Computed values

r2SCAN+D4 gives FLuSe [Pmmn] a formation enthalpy of -2.99 eV/atom.
Experiment gives Na2S (Fm-3m) a formation enthalpy of -364.8 kJ/mol (298 K). r2SCAN predicts that anticotunnite Na$_2$S has a formation enthalpy of -1.24 eV/atom.
r2SCAN+rVV10 predicts that ClSbSe$_2$Sn [R3m] has a formation enthalpy of -0.55 eV/atom.
PBE gives Sc3CuC4 [Immm] a formation enthalpy of -0.33 eV/atom.
HSE06 gives InLiMgO$_6$Te [R3] a formation enthalpy of -1.75 eV/atom.
r2SCAN predicts that BaTaO2N [Pmc21] has a formation enthalpy of -2.65 eV/atom.
r2SCAN predicts that RhRuSnZr [F$\bar{4}$3m] has a formation enthalpy of -0.69 eV/atom.
r2SCAN+rVV10 gives Y2SiBr2 [P-3m1] a formation enthalpy of -1.60 eV/atom.
PBEsol gives Hf$_2$MgN$_3$ [P$\bar{3}$m1] a formation enthalpy of -1.66 eV/atom.
HSE06 gives GaInO$_4$Zn [P2/m] a formation enthalpy of -1.74 eV/atom.
vdW-DF-cx predicts that Ba$_3$BrNaS$_3$ [R3m] has a formation enthalpy of -2.00 eV/atom.
r2SCAN predicts that IrSiV [Pnma] has a formation enthalpy of -0.80 eV/atom.
Experimentally, Cl3Y (C2/m) has a formation enthalpy of -239.16 kcal/mol (298 K, solution calorimetry). r2SCAN+rVV10 gives Cl$_3$Y [P6$_3$/mcm] a formation enthalpy of -2.59 eV/atom.
r2SCAN+rVV10 predicts that GeI$_3$Na [P1] has a formation enthalpy of -0.73 eV/atom.
r2SCAN predicts that MoSb$_2$Ti$_3$Zr$_3$ [P$\bar{6}$2m] has a formation enthalpy of -0.47 eV/atom.
r2SCAN+rVV10 gives ClLaO$_5$Te$_2$ [Amm2] a formation enthalpy of -1.91 eV/atom.
r2SCAN predicts that Lu2RuIn [P4/mmm] has a formation enthalpy of -0.60 eV/atom.
r2SCAN predicts that Ba$_4$Mg$_3$Sn$_{20}$ [R3m] has a formation enthalpy of -0.26 eV/atom.
r2SCAN gives AsCsF$_7$Sb [P1] a formation enthalpy of -2.54 eV/atom.
HSE06 gives Ca$_2$S$_3$Sn [P2$_1$/c] a formation enthalpy of -1.66 eV/atom.
PBEsol gives BaBiLuS$_4$ [Pnma] a formation enthalpy of -1.55 eV/atom.
PBEsol gives KVMoO6 [Cc] a formation enthalpy of -2.20 eV/atom.
r2SCAN predicts that ClFN$_2$Th$_2$ [R3m] has a formation enthalpy of -2.75 eV/atom.
rev-vdW-DF2 predicts that Br$_4$Na$_2$Pt [I4/m] has a formation enthalpy of -0.96 eV/atom.